W$_{\mathrm{Zr}}$ in intermetallic ZrRuRhGa (F-43m) (1 in 8) was studied in PBEsol, where its substitution energy equals 2.44 eV.